DFT results

InGaAlAs3 [#8] / B1WC / calculated band-gap energy 1.34 eV
TaIrCoAl [#99] / HSE / calculated band-gap energy 0.00 eV
Zn5Ge [#12], on the lattice of Pd5Ge / optB88-vdW / calculated band-gap energy 0.00 eV
Fe5SiAs [P4/mmm], -3% biaxial strain in the (001) plane / PBEsol+DMFT / calculated band-gap energy 0.00 eV
CaAsPN4 [Cc] / r2SCAN50+SOC / calculated band-gap energy 7.57 eV
WCu6Sn [P4/mmm], on the lattice of WRh6Sn / GGA-PBEsol / calculated band-gap energy 0.00 eV
CaAuSb [#186], +2.4% uniaxial strain along [1-100], other dimensions held / GGA-PBEsol / calculated band-gap energy 0.00 eV
TlInCl3 [R3] / DD-r2SCANH / calculated band-gap energy 3.61 eV
IrTaO4 [#109] / HSE / calculated band-gap energy 2.50 eV
ordered ReS1.5Se0.5 [#6] / HSE06+D3(BJ) (remark: doubtful) / calculated band-gap energy 0.49 eV
Al5Sb3O3 [#25] / SOGGA / calculated band-gap energy 0.00 eV
Cu2TlAlSe3S [P1] / HSE / calculated band-gap energy 0.96 eV
Al3P2As [#119], at 2 GPa / HSE / calculated band-gap energy 2.14 eV
SbB3P2As2 [P3m1] / HSE / calculated band-gap energy 0.00 eV
beta-yttrium pyrosilicate [#12], +2% biaxial strain in the (001) plane, other dimensions held / HISS / calculated band-gap energy 7.20 eV
SrAu2Al3 [#191] / r2SCAN+rVV10 / calculated band-gap energy 0.00 eV